DFT results

We ran GGA-PBEsol on the C49 titanium disilicide(100) surface (3.5 Å thick film) and found that its surface energy is 2.36 J/m².
We ran LDA on the (100) face of zirconium titanate (ZrTiO4) (space group I-4m2) (7.7 Å thick film) and found that its surface energy is 0.87 J/m².
We ran GGA-PBE on the PdNi2(10-10) surface (space group P-3m1) (4.6 Å thick film) and found that its surface energy is 1.80 J/m².
As measured, Ag (Fm-3m) has a mean surface energy of 1.12 J/m² (polycrystal). We ran PBE+D3(BJ) on the (111) face of elemental silver (Ag) (4.7 Å thick film) and found that its surface energy is 1.30 J/m².
Experimentally, CdO (Fm-3m) has a mean surface energy of 0.5 J/m² (rough surface enthalpy from heat of dissolution of powder, heat of solution calorimetry). When the (110) face of cadmium(II) oxide (CdO) (space group Fm-3m) (10.0 Å thick film) is calculated with MACE-MPA-0 (machine-learned potential), the surface energy is 1.09 J/m².
When the (11-20) surface of Si2CGe (space group P3m1) (10.3 Å film) is calculated with GGA-PBEsol, the surface energy is 0.24 J/m².
We ran GGA-PBE on the (001) surface of orthorhombic NiGe (space group Pnma) (5.7 Å film) (remark: doubtful: it includes the strain energy of another functional's geometry) and found that its surface energy is 1.39 J/m².
When the NiCu2(100) surface (space group Immm) (3.7 Å thick film) is calculated with PET-OMat-S (machine-learned potential), the surface energy is 1.98 J/m².